DFT results

Crystal, Symmetry, System, Method, Remark, Volume [Å³ per atom]
MgTiCu2Ga2, P-3m1, -, r2SCAN+D3(BJ)-ATM+SOC, -, 14.9
K2TiO3, Imm2, -, PET-MAD-S 1.6 (machine-learned potential), -, 15.6
CsNa2YCl6, R3, -, PET-OMAD-S (machine-learned potential), -, 29.3
MgHf2Au3, P4/mmm, -, N12, -, 18.3
LiScNiSi, F-43m, -1.2% biaxial strain in the (001) plane, DFT (PBEsol), -, 12.8
ordered InAs0.8Sb0.2, I-4, -, HSE06 hybrid DFT, -, 29.7
La3YO, Pm-3m, -, mBEEF, -, 27.7
MgSbSe2I, C2/m, -, DFT (PBEsol), -, 26.9
LiBa2AgBr6, R3, -, r2SCAN+SOC, -, 32.1
ScTiCu4GeAl, P4/mmm, -, r2SCAN meta-GGA, -, 13.9
Au4Se4Br3F, P1, -, r2SCAN meta-GGA, -, 28.4
ordered In0.25Al0.75P0.25Sb0.75, R3m, -2% uniaxial strain along [11-20], AM05, -, 28.1
RbZnScBr6, P312, -, DFT (PBEsol), -, 33.7
Ta4AuC2S, P-6m2, -, MACE-MPA-0 (machine-learned potential), doubtful: it relaxed to a cell whose proportions differ from the given one's by over 8%, 14.4
ordered Sc0.75Al0.25N, I4/mmm, -, HSE06 hybrid DFT, -, 10.6
Zr3Te4Se2, Cm, -, DFT-LDA, -, 27.2
BaAl2, Fd-3m, -, PET-OMAD-S (machine-learned potential), -, 24.8
TaPt, Cmcm, +3% biaxial strain in the (010) plane, BEEF-vdW, -, 17.5
AgGeSiP3, Cm, -, OFR2, -, 20.0
A15 Mo3Sn, Pm-3n, +0.8% biaxial strain in the (110) plane, HISS, -, 16.2
CaSnTe2, P4/mmm, -, MS-PBEl, -, 32.8
TiPdCu, I4mm, -, r2SCAN+SOC, -, 14.2
AgAl3, Pmmm, -, HSE06 hybrid DFT, -, 16.7
ordered Ga0.625Al0.375Te0.125Se0.875, P3m1, -, HSE06+D3(BJ), -, 24.3